r2SCAN+rVV10 gives NaBiSnS3 in P21/m a cell volume per atom of 25.1 Å³/atom.

r²SCAN predicts that LaCu3O4 in No. 223 has a site-averaged Cu spin moment (incl. induced contributions) of 0.66 Bohr magnetons.